Sr2MgNi3Ge4 (space group P-4m2) / r2SCAN meta-GGA / shortest Ni–Ge bond length 2.42 Å / shortest Mg–Ge bond length 2.60 Å / shortest Sr–Ge bond length 3.21 Å
PtAu2Zn6 (space group Fmmm) / r2SCAN meta-GGA / ρ 12.2 g/cm3